Simulation summary

- La2NiAg (space group P4/mmm, tetragonal): SevenNet-0 (machine-learned potential) lowest ω_opt(Γ) (< 0 if imaginary) 14.39 cm-1
- Ta2TiMo3 (space group P4/mmm, tetragonal): GGA-PBEsol room-temperature resistivity 11.7 μΩ-cm